Relaxed structures from a DFT study of OH adsorbed on Ir(211) precovered with 1.6 (MeCp) per nm²

They can include metastable forms and reference structures, such as a clean host or a free molecule. Learned potentials proposed many of the starting structures, and made any amorphous part.

A slab (C18H22Ir120O), relaxed in rev-vdW-DF2 with the first 60 atoms held:
161
Lattice="13.643 0 0 -2.7286 13.3674 0 0 0 25" pbc="T T F"
Ir 6.822 0 6
Ir -0.273 1.337 6
Ir 6.276 2.674 6
Ir -0.819 4.01 6
Ir 5.73 5.347 6
Ir -1.364 6.684 6
Ir 5.184 8.02 6
Ir -1.91 9.357 6
Ir 4.639 10.694 6
Ir -2.456 12.031 6
Ir 2.183 0.446 6.788
Ir 8.732 1.782 6.788
Ir 1.637 3.119 6.788
Ir 8.186 4.456 6.788
Ir 1.091 5.792 6.788
Ir 7.64 7.129 6.788
Ir 0.546 8.466 6.788
Ir 7.094 9.803 6.788
Ir 0 11.139 6.788
Ir 6.549 12.476 6.788
Ir 11.187 0.891 7.575
Ir 4.093 2.228 7.575
Ir 10.642 3.565 7.575
Ir 3.547 4.901 7.575
Ir 10.096 6.238 7.575
Ir 3.002 7.575 7.575
Ir 9.55 8.912 7.575
Ir 2.456 10.248 7.575
Ir 9.004 11.585 7.575
Ir 1.91 12.922 7.575
Ir 0 0 8.363
Ir 6.549 1.337 8.363
Ir -0.546 2.674 8.363
Ir 6.003 4.01 8.363
Ir -1.091 5.347 8.363
Ir 5.457 6.684 8.363
Ir -1.637 8.02 8.363
Ir 4.912 9.357 8.363
Ir -2.183 10.694 8.363
Ir 4.366 12.031 8.363
Ir 9.004 0.446 9.151
Ir 1.91 1.782 9.151
Ir 8.459 3.119 9.151
Ir 1.364 4.456 9.151
Ir 7.913 5.792 9.151
Ir 0.819 7.129 9.151
Ir 7.367 8.466 9.151
Ir 0.273 9.803 9.151
Ir 6.822 11.139 9.151
Ir -0.273 12.476 9.151
Ir 4.366 0.891 9.938
Ir 10.914 2.228 9.938
Ir 3.82 3.565 9.938
Ir 10.369 4.901 9.938
Ir 3.274 6.238 9.938
Ir 9.823 7.575 9.938
Ir 2.729 8.912 9.938
Ir 9.277 10.248 9.938
Ir 2.183 11.585 9.938
Ir 8.732 12.922 9.938
Ir 13.345 1.329 10.731
Ir 6.251 2.657 10.723
Ir 12.798 4 10.719
Ir 5.7 5.341 10.718
Ir 12.256 6.678 10.711
Ir 5.155 8.022 10.711
Ir 11.703 9.363 10.718
Ir 4.615 10.694 10.725
Ir 11.167 12.026 10.724
Ir 4.073 13.366 10.729
Ir 2.169 0.434 11.479
Ir 8.718 1.766 11.476
Ir 1.623 3.105 11.456
Ir 8.154 4.442 11.459
Ir 1.061 5.781 11.454
Ir 7.606 7.121 11.456
Ir 0.511 8.465 11.456
Ir 7.064 9.808 11.453
Ir -0.03 11.146 11.479
Ir 6.528 12.483 11.478
Ir 10.098 6.23 12.245
Ir 11.19 0.897 12.289
Ir 4.102 2.227 12.33
Ir 10.65 3.568 12.311
Ir 3.549 4.895 12.295
Ir 3 7.557 12.272
Ir 9.557 8.896 12.276
Ir 2.464 10.262 12.274
Ir 9.015 11.607 12.287
Ir 1.912 12.926 12.285
Ir 0.009 0.007 13.132
Ir 6.56 1.338 13.135
Ir -0.539 2.672 13.136
Ir 6.001 4.001 13.098
Ir 12.547 5.345 13.129
Ir 5.45 6.694 13.094
Ir 11.999 8.012 13.123
Ir 4.906 9.351 13.145
Ir 11.454 10.7 13.14
Ir 4.368 12.035 13.125
Ir 1.88 1.804 13.769
Ir 8.428 3.154 13.763
Ir 1.31 4.454 13.756
Ir 7.851 5.791 13.783
Ir 0.792 7.123 13.776
Ir 7.342 8.454 13.773
Ir 0.243 9.757 13.757
Ir 6.797 11.096 13.763
Ir 8.949 0.431 13.91
Ir -0.329 12.456 13.911
Ir 10.287 4.91 14.527
Ir 9.739 7.605 14.537
Ir 2.631 8.879 14.486
Ir 9.181 10.195 14.499
Ir 2.104 11.513 14.547
Ir 4.291 0.874 14.567
Ir 10.829 2.242 14.557
Ir 3.757 3.576 14.594
Ir 3.209 6.261 14.588
Ir 8.655 12.866 14.562
H 6.923 5.614 15.747
C 9.151 0.482 16.087
O 10.382 6.322 16.103
C -0.11 12.462 16.091
H 11.325 6.517 16.277
C 3.269 0.414 16.391
C 9.77 1.817 16.378
C 0.966 11.459 16.372
C 7.52 12.868 16.39
H 8.15 0.285 16.49
H -1.11 12.265 16.495
C 4.675 0.208 16.642
C 11.175 1.648 16.647
C 4.444 3.942 16.646
C 3.004 4.086 16.567
C 2.71 5.55 16.568
C 11.479 0.201 16.675
H 9.177 2.663 16.729
C 5.034 5.259 16.68
C 3.981 6.241 16.65
H 0.731 10.447 16.708
C 2.218 12.119 16.66
H 2.693 1.254 16.781
C 6.465 5.546 16.791
H 7.304 11.862 16.756
H 1.768 5.952 16.94
H 4.98 3.063 17.002
H 2.286 3.363 16.955
H 4.131 7.269 16.979
H 4.331 11.871 17.047
H 13.576 0.171 17.136
H 5.329 0.907 17.17
H 11.805 2.377 17.16
H 7.023 4.742 17.292
H 6.674 6.519 17.254
H 10.041 11.957 17.311
H 3.351 10.425 17.35
C 3.36 11.522 17.429
C 9.919 13.04 17.452
H 3.292 11.8 18.497
H 9.781 13.241 18.531

A slab (C18H22Ir120O), relaxed in rev-vdW-DF2 with the first 60 atoms held:
161
Lattice="13.643 0 0 -2.7286 13.3674 0 0 0 25" pbc="T T F"
Ir 6.822 0 6
Ir -0.273 1.337 6
Ir 6.276 2.674 6
Ir -0.819 4.01 6
Ir 5.73 5.347 6
Ir -1.364 6.684 6
Ir 5.184 8.02 6
Ir -1.91 9.357 6
Ir 4.639 10.694 6
Ir -2.456 12.031 6
Ir 2.183 0.446 6.788
Ir 8.732 1.782 6.788
Ir 1.637 3.119 6.788
Ir 8.186 4.456 6.788
Ir 1.091 5.792 6.788
Ir 7.64 7.129 6.788
Ir 0.546 8.466 6.788
Ir 7.094 9.803 6.788
Ir 0 11.139 6.788
Ir 6.549 12.476 6.788
Ir 11.187 0.891 7.575
Ir 4.093 2.228 7.575
Ir 10.642 3.565 7.575
Ir 3.547 4.901 7.575
Ir 10.096 6.238 7.575
Ir 3.002 7.575 7.575
Ir 9.55 8.912 7.575
Ir 2.456 10.248 7.575
Ir 9.004 11.585 7.575
Ir 1.91 12.922 7.575
Ir 0 0 8.363
Ir 6.549 1.337 8.363
Ir -0.546 2.674 8.363
Ir 6.003 4.01 8.363
Ir -1.091 5.347 8.363
Ir 5.457 6.684 8.363
Ir -1.637 8.02 8.363
Ir 4.912 9.357 8.363
Ir -2.183 10.694 8.363
Ir 4.366 12.031 8.363
Ir 9.004 0.446 9.151
Ir 1.91 1.782 9.151
Ir 8.459 3.119 9.151
Ir 1.364 4.456 9.151
Ir 7.913 5.792 9.151
Ir 0.819 7.129 9.151
Ir 7.367 8.466 9.151
Ir 0.273 9.803 9.151
Ir 6.822 11.139 9.151
Ir -0.273 12.476 9.151
Ir 4.366 0.891 9.938
Ir 10.914 2.228 9.938
Ir 3.82 3.565 9.938
Ir 10.369 4.901 9.938
Ir 3.274 6.238 9.938
Ir 9.823 7.575 9.938
Ir 2.729 8.912 9.938
Ir 9.277 10.248 9.938
Ir 2.183 11.585 9.938
Ir 8.732 12.922 9.938
Ir 6.792 0.002 10.711
Ir 13.346 1.34 10.717
Ir 6.252 2.675 10.725
Ir 12.802 4.01 10.723
Ir 5.71 5.343 10.729
Ir 12.254 6.674 10.731
Ir 5.16 8.006 10.724
Ir 11.707 9.352 10.72
Ir 4.609 10.688 10.718
Ir 11.161 12.02 10.711
Ir 2.149 0.446 11.457
Ir 8.7 1.788 11.455
Ir 1.607 3.126 11.481
Ir 8.166 4.463 11.477
Ir 1.077 5.781 11.48
Ir 7.624 7.112 11.476
Ir 0.53 8.452 11.454
Ir 7.064 9.789 11.456
Ir -0.028 11.127 11.451
Ir 6.514 12.47 11.454
Ir 11.185 0.901 12.249
Ir 4.102 2.242 12.274
Ir 10.655 3.571 12.317
Ir 3.549 4.907 12.286
Ir 10.1 6.234 12.289
Ir 3.01 7.575 12.33
Ir 9.561 8.898 12.28
Ir 2.459 10.243 12.294
Ir 9.003 11.602 12.27
Ir 1.909 12.905 12.273
Ir 13.094 2.68 13.127
Ir 6.009 4.014 13.127
Ir -1.081 5.355 13.135
Ir 5.466 6.684 13.133
Ir -1.634 8.019 13.133
Ir 4.91 9.356 13.097
Ir 11.454 10.691 13.14
Ir 4.36 12.037 13.098
Ir 10.908 13.356 13.121
Ir 6.542 1.336 13.15
Ir 8.951 0.43 13.77
Ir 1.881 1.739 13.76
Ir 8.441 3.073 13.766
Ir 0.788 7.152 13.768
Ir 7.333 8.497 13.761
Ir 0.214 9.8 13.752
Ir 6.789 11.149 13.782
Ir -0.303 12.47 13.772
Ir 1.311 4.436 13.915
Ir 7.856 5.789 13.91
Ir 4.268 0.858 14.486
Ir 10.839 2.193 14.531
Ir 3.744 3.494 14.549
Ir 9.172 10.267 14.495
Ir 8.67 12.87 14.535
Ir 10.288 4.861 14.567
Ir 3.2 6.223 14.566
Ir 9.736 7.606 14.554
Ir 2.66 8.924 14.595
Ir 2.111 11.607 14.586
H 5.803 10.964 15.803
O 11.556 0.947 16.088
C 1.535 4.447 16.096
C 8.055 5.849 16.087
H 12.511 1.132 16.203
C 2.614 3.445 16.377
C 9.154 4.871 16.394
C 2.185 5.767 16.393
C 8.67 7.187 16.376
H 0.537 4.254 16.506
H 7.054 5.651 16.49
C 3.592 5.563 16.641
C 10.075 7.023 16.648
C 1.874 9.429 16.556
C 1.576 10.892 16.557
H 2.384 2.433 16.718
C 3.865 4.107 16.66
C 10.382 5.576 16.677
H 8.073 8.031 16.723
C 3.314 9.289 16.656
C 3.898 10.608 16.697
C 2.843 11.586 16.662
H 8.942 3.865 16.763
H 1.608 6.606 16.785
C 5.329 10.898 16.83
H 1.152 8.704 16.933
H 0.626 11.29 16.913
H 5.979 3.861 17.043
H 3.848 8.412 17.02
H 2.986 12.614 16.997
H 12.482 5.529 17.128
H 4.246 6.264 17.166
H 10.702 7.754 17.16
H 11.652 3.962 17.341
H 5.874 10.097 17.349
H 5.524 11.872 17.301
H 5 2.415 17.352
C 5.009 3.512 17.428
C 11.548 5.049 17.459
H 4.944 3.793 18.495
H 11.418 5.275 18.534

A slab (C18H22Ir120O), relaxed in rev-vdW-DF2 with the first 60 atoms held:
161
Lattice="13.643 0 0 -2.7286 13.3674 0 0 0 25" pbc="T T F"
Ir 6.822 0 6
Ir -0.273 1.337 6
Ir 6.276 2.674 6
Ir -0.819 4.01 6
Ir 5.73 5.347 6
Ir -1.364 6.684 6
Ir 5.184 8.02 6
Ir -1.91 9.357 6
Ir 4.639 10.694 6
Ir -2.456 12.031 6
Ir 2.183 0.446 6.788
Ir 8.732 1.782 6.788
Ir 1.637 3.119 6.788
Ir 8.186 4.456 6.788
Ir 1.091 5.792 6.788
Ir 7.64 7.129 6.788
Ir 0.546 8.466 6.788
Ir 7.094 9.803 6.788
Ir 0 11.139 6.788
Ir 6.549 12.476 6.788
Ir 11.187 0.891 7.575
Ir 4.093 2.228 7.575
Ir 10.642 3.565 7.575
Ir 3.547 4.901 7.575
Ir 10.096 6.238 7.575
Ir 3.002 7.575 7.575
Ir 9.55 8.912 7.575
Ir 2.456 10.248 7.575
Ir 9.004 11.585 7.575
Ir 1.91 12.922 7.575
Ir 0 0 8.363
Ir 6.549 1.337 8.363
Ir -0.546 2.674 8.363
Ir 6.003 4.01 8.363
Ir -1.091 5.347 8.363
Ir 5.457 6.684 8.363
Ir -1.637 8.02 8.363
Ir 4.912 9.357 8.363
Ir -2.183 10.694 8.363
Ir 4.366 12.031 8.363
Ir 9.004 0.446 9.151
Ir 1.91 1.782 9.151
Ir 8.459 3.119 9.151
Ir 1.364 4.456 9.151
Ir 7.913 5.792 9.151
Ir 0.819 7.129 9.151
Ir 7.367 8.466 9.151
Ir 0.273 9.803 9.151
Ir 6.822 11.139 9.151
Ir -0.273 12.476 9.151
Ir 4.366 0.891 9.938
Ir 10.914 2.228 9.938
Ir 3.82 3.565 9.938
Ir 10.369 4.901 9.938
Ir 3.274 6.238 9.938
Ir 9.823 7.575 9.938
Ir 2.729 8.912 9.938
Ir 9.277 10.248 9.938
Ir 2.183 11.585 9.938
Ir 8.732 12.922 9.938
Ir 13.344 1.327 10.728
Ir 6.25 2.662 10.717
Ir 12.793 4.005 10.713
Ir 5.7 5.342 10.719
Ir 12.255 6.678 10.711
Ir 5.155 8.02 10.711
Ir 11.703 9.363 10.72
Ir 4.615 10.689 10.718
Ir 11.166 12.022 10.72
Ir 4.067 13.365 10.726
Ir 2.165 0.433 11.488
Ir 8.717 1.776 11.45
Ir 1.614 3.104 11.464
Ir 8.154 4.448 11.459
Ir 1.063 5.783 11.455
Ir 7.607 7.122 11.459
Ir 0.509 8.463 11.457
Ir 7.066 9.8 11.451
Ir -0.03 11.148 11.482
Ir 6.529 12.473 11.451
Ir 10.099 6.23 12.249
Ir 11.196 0.895 12.306
Ir 4.101 2.229 12.32
Ir 10.644 3.563 12.323
Ir 3.55 4.896 12.295
Ir 3.003 7.558 12.273
Ir 9.559 8.897 12.281
Ir 2.463 10.26 12.27
Ir 9.007 11.604 12.293
Ir 1.91 12.925 12.279
Ir 6.563 1.345 13.14
Ir 13.093 2.68 13.107
Ir 6.01 3.997 13.098
Ir 12.549 5.347 13.132
Ir 5.454 6.698 13.092
Ir 12.001 8.012 13.12
Ir 4.914 9.36 13.143
Ir -2.184 10.701 13.143
Ir 4.371 12.029 13.128
Ir -2.724 13.363 13.108
Ir 8.952 0.428 13.747
Ir 1.881 1.802 13.783
Ir 8.44 3.131 13.776
Ir 1.315 4.457 13.76
Ir 7.856 5.791 13.786
Ir 0.794 7.122 13.778
Ir 7.348 8.459 13.776
Ir 0.243 9.76 13.76
Ir 6.803 11.125 13.775
Ir -0.323 12.463 13.936
Ir 10.284 4.899 14.532
Ir 9.736 7.605 14.54
Ir 2.633 8.879 14.484
Ir 9.175 10.203 14.507
Ir 2.115 11.515 14.534
Ir 4.313 0.882 14.552
Ir 10.816 2.225 14.607
Ir 3.771 3.58 14.591
Ir 3.216 6.262 14.588
Ir 8.665 12.883 14.598
H 6.962 5.642 15.701
H 0.743 1.644 15.917
O 10.409 6.33 16.099
C -0.034 12.495 16.127
H 11.356 6.534 16.243
C 3.376 0.438 16.41
C 1.037 11.476 16.388
C 10.134 1.398 16.527
C 7.8 13.325 16.535
C 4.784 0.211 16.613
C 4.515 3.965 16.623
C 3.071 4.091 16.575
C 2.758 5.551 16.578
C 4.022 6.258 16.64
C 2.308 12.122 16.633
H -1.029 12.315 16.555
C 12.451 1.277 16.741
C 11.334 2.178 16.723
C 5.088 5.29 16.658
H 0.796 10.469 16.734
C 9.242 13.284 16.676
H 2.842 1.287 16.829
H 9.135 1.731 16.807
C 6.513 5.59 16.757
C 0.211 1.683 16.907
H 7.127 12.542 16.884
H 5.067 3.091 16.967
H 2.381 3.361 16.995
H 1.817 5.943 16.965
H 4.162 7.289 16.964
H 4.429 11.932 16.953
H 9.821 12.438 17.046
H 5.469 0.907 17.102
H 11.385 3.197 17.106
H 6.722 6.575 17.196
H 3.511 10.44 17.246
H 0.287 2.719 17.269
H 7.087 4.798 17.258
C 3.485 11.534 17.356
H 0.747 1.002 17.586
H 3.438 11.781 18.432

A slab (C18H22Ir120O), relaxed in rev-vdW-DF2 with the first 60 atoms held:
161
Lattice="13.643 0 0 -2.7286 13.3674 0 0 0 25" pbc="T T F"
Ir 6.822 0 6
Ir -0.273 1.337 6
Ir 6.276 2.674 6
Ir -0.819 4.01 6
Ir 5.73 5.347 6
Ir -1.364 6.684 6
Ir 5.184 8.02 6
Ir -1.91 9.357 6
Ir 4.639 10.694 6
Ir -2.456 12.031 6
Ir 2.183 0.446 6.788
Ir 8.732 1.782 6.788
Ir 1.637 3.119 6.788
Ir 8.186 4.456 6.788
Ir 1.091 5.792 6.788
Ir 7.64 7.129 6.788
Ir 0.546 8.466 6.788
Ir 7.094 9.803 6.788
Ir 0 11.139 6.788
Ir 6.549 12.476 6.788
Ir 11.187 0.891 7.575
Ir 4.093 2.228 7.575
Ir 10.642 3.565 7.575
Ir 3.547 4.901 7.575
Ir 10.096 6.238 7.575
Ir 3.002 7.575 7.575
Ir 9.55 8.912 7.575
Ir 2.456 10.248 7.575
Ir 9.004 11.585 7.575
Ir 1.91 12.922 7.575
Ir 0 0 8.363
Ir 6.549 1.337 8.363
Ir -0.546 2.674 8.363
Ir 6.003 4.01 8.363
Ir -1.091 5.347 8.363
Ir 5.457 6.684 8.363
Ir -1.637 8.02 8.363
Ir 4.912 9.357 8.363
Ir -2.183 10.694 8.363
Ir 4.366 12.031 8.363
Ir 9.004 0.446 9.151
Ir 1.91 1.782 9.151
Ir 8.459 3.119 9.151
Ir 1.364 4.456 9.151
Ir 7.913 5.792 9.151
Ir 0.819 7.129 9.151
Ir 7.367 8.466 9.151
Ir 0.273 9.803 9.151
Ir 6.822 11.139 9.151
Ir -0.273 12.476 9.151
Ir 4.366 0.891 9.938
Ir 10.914 2.228 9.938
Ir 3.82 3.565 9.938
Ir 10.369 4.901 9.938
Ir 3.274 6.238 9.938
Ir 9.823 7.575 9.938
Ir 2.729 8.912 9.938
Ir 9.277 10.248 9.938
Ir 2.183 11.585 9.938
Ir 8.732 12.922 9.938
Ir 13.345 1.33 10.731
Ir 6.251 2.658 10.723
Ir 12.798 4.001 10.72
Ir 5.701 5.341 10.718
Ir 12.256 6.678 10.71
Ir 5.155 8.021 10.711
Ir 11.703 9.363 10.719
Ir 4.616 10.694 10.725
Ir 11.167 12.026 10.724
Ir 4.073 13.366 10.729
Ir 2.169 0.434 11.478
Ir 8.719 1.767 11.476
Ir 1.623 3.105 11.455
Ir 8.156 4.44 11.458
Ir 1.062 5.781 11.453
Ir 7.607 7.122 11.454
Ir 0.512 8.465 11.456
Ir 7.065 9.807 11.454
Ir -0.03 11.146 11.479
Ir 6.529 12.483 11.477
Ir 10.1 6.231 12.25
Ir 11.19 0.899 12.29
Ir 4.101 2.227 12.33
Ir 10.65 3.571 12.318
Ir 3.549 4.895 12.295
Ir 3.002 7.559 12.272
Ir 9.557 8.893 12.279
Ir 2.466 10.262 12.274
Ir 9.016 11.605 12.288
Ir 1.913 12.927 12.286
Ir 0.009 0.007 13.131
Ir 6.562 1.339 13.138
Ir -0.541 2.673 13.137
Ir 6 4.002 13.101
Ir 12.549 5.346 13.126
Ir 5.45 6.694 13.095
Ir 12.002 8.011 13.12
Ir 4.909 9.35 13.146
Ir 11.454 10.699 13.14
Ir 4.369 12.035 13.124
Ir 1.879 1.803 13.768
Ir 8.426 3.151 13.763
Ir 1.309 4.454 13.754
Ir 7.851 5.791 13.778
Ir 0.793 7.124 13.772
Ir 7.341 8.457 13.773
Ir 0.244 9.758 13.756
Ir 6.797 11.099 13.764
Ir 8.95 0.427 13.91
Ir -0.328 12.456 13.909
Ir 10.282 4.919 14.531
Ir 9.739 7.595 14.541
Ir 2.632 8.879 14.486
Ir 9.182 10.194 14.501
Ir 2.104 11.514 14.547
Ir 4.29 0.874 14.567
Ir 10.828 2.241 14.558
Ir 3.752 3.575 14.595
Ir 3.206 6.26 14.588
Ir 8.656 12.866 14.564
H 6.893 5.61 15.776
C 9.151 0.476 16.087
C -0.113 12.461 16.09
O 10.232 6.294 16.156
C 3.267 0.413 16.391
C 9.769 1.812 16.378
C 0.963 11.457 16.371
C 7.522 12.864 16.391
H 8.151 0.279 16.491
H -1.112 12.264 16.493
C 4.672 0.206 16.643
C 11.173 1.647 16.649
C 2.972 4.084 16.56
C 2.682 5.548 16.561
C 11.48 0.2 16.676
H 9.172 2.655 16.728
C 4.41 3.934 16.657
C 5.002 5.249 16.696
H 9.415 6.144 16.667
C 3.955 6.234 16.661
H 0.727 10.445 16.706
C 2.215 12.117 16.66
H 2.691 1.253 16.781
C 6.436 5.53 16.816
H 7.308 11.858 16.756
H 2.247 3.362 16.936
H 1.736 5.951 16.922
H 4.939 3.052 17.018
H 4.104 7.262 16.991
H 13.576 0.173 17.139
H 4.327 11.867 17.051
H 5.326 0.905 17.171
H 11.803 2.378 17.16
H 6.979 4.715 17.316
H 6.636 6.497 17.3
H 10.044 11.957 17.31
H 3.345 10.423 17.354
C 3.356 11.519 17.432
C 9.92 13.039 17.454
H 3.286 11.799 18.499
H 9.78 13.239 18.533
